Computed values

We ran r²SCAN+U on triclinic BaFe(SO4)2 in P-1, no. 2 (remark: the magnetic order is undecided) and found that its net moment is 0.0 μB per atom.
We ran DFT-r2SCAN on orthorhombic Zr8O15 in Pmm2, no. 25 and found that its bulk modulus is 186 GPa.
When rhombohedral Ca2Th5N6Cl2F4 in R-3m, no. 166 is calculated with r²SCAN+rVV10, the volume is 18 Å³ per atom.
We ran DFT-r2SCAN on the (010) surface of IrOsSbTeSeS in Pc and found that its ionization potential is 5.2 eV.
We ran r²SCAN+rVV10 on triclinic (H3O)8NiSn3(Cl2)Cl22·32H2O in P1, no. 1 and found that its density is 1.93 g/cm³, its energy above competing phases is 9 meV/atom and its cohesive energy is 3.41 eV/atom.
When orthorhombic W2SeS3 in Cmce, no. 64 is calculated with DFT-HSE06, the calculated least direct gap is 2.00 eV and the calculated band gap with spin-orbit coupling is 1.46 eV.
When CsTlZnB2O5 in P-1 is calculated with DFT-r2SCAN, the shear modulus is 9 GPa and the Young's modulus is 23 GPa.
When CdZn3O4 in P63mc is calculated with DFT-r2SCAN, the density is 6.02 g/cm³, the energy above competing phases is 31 meV/atom and the cohesive energy is 3.59 eV/atom.
When the (100) surface of AgHF2 in I4/mcm is calculated with DFT-r2SCAN, the ionization potential is 7.1 eV.
When orthorhombic ScRu3Al2 in Cmmm, no. 65 is calculated with DFT-r2SCAN, the volume is 14 Å³ per atom.
We ran the study of a defect (r²SCAN, against HSE06's band edges, with one trapped carrier's self-interaction removed) on Sb_Te in monoclinic MgZn2BeTe4 in Pc, no. 7 and found that its defect's formation energy in mid-gap, under the growth that favours it is 0.37 eV.
When tetragonal Li2Ag4Mg3Cd3F18 in P4/mbm, no. 127 is calculated with r²SCAN+rVV10, the shear modulus is 36 GPa and the Young's modulus is 95 GPa.
We ran DFT-r2SCAN on the (11-20) face of trigonal Mg2CdS3 in P3m1, no. 156 and found that its surface energy is 0.7 J/m².
When GdLu7Mo12O48 in P1 is calculated with DFT-r2SCAN, the shear modulus is 37 GPa and the Young's modulus is 98 GPa.
We ran DFT-r2SCAN on HfZrN2 in P4/mmm and found that its density is 10.46 g/cm³, its energy above competing phases is 64 meV/atom, its cohesive energy is 7.31 eV/atom and its states at Fermi level is 0.31 per eV per atom.
We ran r²SCAN+rVV10 on the (010) face of monoclinic Rb16K15InO8Cl16 in Cm, no. 8 and found that its ionization potential is 2.7 eV.
When tetragonal AgInSi2As4 in I-4, no. 82 is calculated with DFT-HSE06, the calculated least direct gap is 0.90 eV.
When Ca3MnN3 in R-3c is calculated with DFT-r2SCAN, the net moment is 0.3 μB per atom.
When InSbSe3 in R-3 is calculated with r²SCAN+rVV10, the density is 5.77 g/cm³, the energy above competing phases is 99 meV/atom and the cohesive energy is 3.10 eV/atom. Experimentally, InSbSe3 (α, orthorhombic) has a density of 6.07 g/cm³.
We ran DFT-r2SCAN on Nd3Cu4Ge4 in Immm and found that its energy of formation is -0.7 eV per atom.
We ran DFT-HSE06 on orthorhombic RbZnAlF6 in Pnma, no. 62 and found that its calculated least direct gap is 7.65 eV.
We ran RPBE on the (001) surface of Ni3Pd2Au in P-1 and found that its adsorption energy of whole O2 in RPBE is -0.25 eV.
When UZrN2 in R-3m is calculated with DFT-r2SCAN, the net moment is 0.5 μB per atom.
We ran r²SCAN+rVV10 on rhombohedral RbGaSe3 in R-3, no. 148 and found that its mean surface energy of the equilibrium shape is 0.22 J/m², its share of the equilibrium shape on its main form of face is 69 %, its flatness of the equilibrium shape is 1.09, its elongation of the equilibrium shape is 1, its sphericity of the equilibrium shape is 0.88 and its formation energy of a 5 nm particle is -0.798 eV per atom.
We ran DFT-r2SCAN on monoclinic Y23CuAl8O48 in Pm, no. 6 and found that its net moment is 0.0 μB per atom.
When He_i in tetragonal bismuth vanadate (BiVO4) in P-4, no. 81 is calculated with DFT-r2SCAN, the binding energy of one added He atom is -0.51 eV, the volume that one added He atom takes up is 16.9 Å³ and the change of the cell's net moment with one He atom added is 0.00 μB.
We ran DFT-r2SCAN on the (110) face of cubic LiRuAl2 in Fm-3m, no. 225 and found that its work function is 4.3 eV.
We ran DFT-HSE06 on SnB4O7 in P2/c and found that its calculated least direct gap is 3.93 eV.
We ran r²SCAN+rVV10 on orthorhombic DyAl3C3 in Pnma, no. 62 and found that its density is 5.33 g/cm³ and its energy above competing phases is -108 meV/atom.
We ran DFT-r2SCAN on orthorhombic GdBiO3 in Ama2, no. 40 (remark: the magnetic order is undecided) and found that its largest atomic moment is 6.87 μB, its magnetisation is 0.00 T and its lead of parallel spins over the best other order is -2 meV per magnetic atom.
We ran DFT-r2SCAN on orthorhombic Ba2CdZrO5 in Ima2, no. 46 and found that its net moment is 0.0 μB per atom.
When tetragonal SrCa2SnTe4 in I4/mmm, no. 139 is calculated with DFT-r2SCAN, the shear modulus is 24 GPa and the Young's modulus is 60 GPa.